DFT results

an extra O atom in amorphous Cu50Zr50, mean over cells, no tunneling by RPBE + harmonic transition-state theory on rescaled r²SCAN geometries and vibrations (remark: not checked against measurements; a site's energy may be too low, if the glass itself settled; a most stable site has a host atom moved to another place, and a lower one may have been missed; for H in metallic glasses such barriers are mostly above the measured ones; a learned potential made the glass; may be off by several orders of magnitude) → log₁₀ D (D in m²/s) at 25 °C -33.5, log₁₀ D (D in m²/s) at 100 °C -28.1, log₁₀ D (D in m²/s) at 400 °C -18.6
Ta$_{4}$N$_{3}$ (I4/mmm), H$_\text{i}$ migration, over-barrier hopping only, along the fastest axis, (001) in-plane by RPBE + harmonic transition-state theory on rescaled r²SCAN geometries and vibrations (remark: not checked against measurements) → log10 of the diffusion coefficient in m²/s at 100 °C -44.2, log10 of the diffusion coefficient in m²/s at 400 °C -26.9, log10 of the diffusion coefficient in m²/s at 800 °C -18.9, effective activation energy of diffusivity, −k$_{B}$ d(ln D)/d(1/T), at 400 °C 2.86 eV, log10 of the diffusion pre-exponential factor D$_{0}$ (m²/s) at 400 °C -5.5
Hf (hafnium metal) (P6$_{3}$/mmc), C$_\text{i}$ migration, direction of lowest diffusivity, approximately isotropic by r²SCAN+rVV10 + harmonic transition-state theory on rescaled r²SCAN geometries and vibrations (remark: the same calculation in r2SCAN missed its lab check on diffusivities) → log10 of the diffusion coefficient in m²/s at 100 °C -45.0, log10 of the diffusion coefficient in m²/s at 400 °C -27.5, log10 of the diffusion coefficient in m²/s at 800 °C -19.4, effective activation energy of diffusivity, −k$_{B}$ d(ln D)/d(1/T), at 400 °C 2.91 eV, log10 of the diffusion pre-exponential factor D$_{0}$ (m²/s) at 400 °C -5.8
Ta$_{2}$N (tantalum heminitride) (P$\bar{3}$1m), B$_\text{i}$ migration, in its stable configuration B displaces N and occupies its site, in the direction of fastest diffusion, which lies in the (001) plane by r²SCAN + harmonic transition-state theory (remark: not checked against measurements; the lowest interstitial has a host atom off its site, which may take a high barrier to reach; in the undisturbed crystal it would dissolve less, bind to vacancies more strongly and perhaps move faster; reaching this path from the most stable site may cost more) → log10 of the diffusion coefficient in m²/s at 100 °C -47.1, log10 of the diffusion coefficient in m²/s at 400 °C -29.1, log10 of the diffusion coefficient in m²/s at 800 °C -20.8, effective activation energy of diffusivity, −k$_{B}$ d(ln D)/d(1/T), at 400 °C 2.98 eV, log10 of the diffusion pre-exponential factor D$_{0}$ (m²/s) at 400 °C -6.8
IrSi (iridium monosilicide) (Pnma), Br$_\text{i}$ migration, ground state Br_Si with the Si atom pushed out, slow axis [001] by r²SCAN+rVV10 + harmonic transition-state theory on rescaled r²SCAN geometries and vibrations (remark: not checked against measurements; the lowest interstitial has a host atom off its site, which may take a high barrier to reach; the small cell strains the interstitial, raising its energy; the small cell strains the saddle, raising its energy; most of the impurity would be trapped at vacancies, so a measured diffusivity would be lower) → log10 of the diffusion coefficient in m²/s at 100 °C -29.0, log10 of the diffusion coefficient in m²/s at 400 °C -19.4, log10 of the diffusion coefficient in m²/s at 800 °C -15.0, effective activation energy of diffusivity, −k$_{B}$ d(ln D)/d(1/T), at 400 °C 1.59 eV, log10 of the diffusion pre-exponential factor D$_{0}$ (m²/s) at 400 °C -7.5
Ni2Al3 (P-3m1), F migration by the interstitial mechanism, in the fastest direction, within the (001) plane by r²SCAN + harmonic transition-state theory (remark: not checked against measurements; the barrier within one plane is at rougher settings; one saddle of the network is mostly a move of host atoms, with an assumed prefactor; one hop wasn't confirmed by a DFT saddle, so a barrier may be higher; reaching this path from the most stable site may cost more) → log10 of the diffusion coefficient in m²/s at 100 °C -22.7, log10 of the diffusion coefficient in m²/s at 400 °C -15.6, log10 of the diffusion coefficient in m²/s at 800 °C -12.4, effective activation energy of diffusivity, −k$_{B}$ d(ln D)/d(1/T), at 400 °C 1.17 eV, log10 of the diffusion pre-exponential factor D$_{0}$ (m²/s) at 400 °C -6.9
Co (cobalt metal) (P6$_{3}$/mmc), S$_\text{i}$ migration, ferromagnetic, along the fastest direction, lying in the (001) plane by PBEsol + harmonic transition-state theory on rescaled RPBE geometries and vibrations (remark: not checked against measurements; most of the impurity would be trapped at vacancies, so a measured diffusivity would be lower) → log10 of the diffusion coefficient in m²/s at 100 °C -13.7, log10 of the diffusion coefficient in m²/s at 400 °C -10.4, log10 of the diffusion coefficient in m²/s at 800 °C -8.9, effective activation energy of diffusivity, −k$_{B}$ d(ln D)/d(1/T), at 400 °C 0.55 eV, log10 of the diffusion pre-exponential factor D$_{0}$ (m²/s) at 400 °C -6.3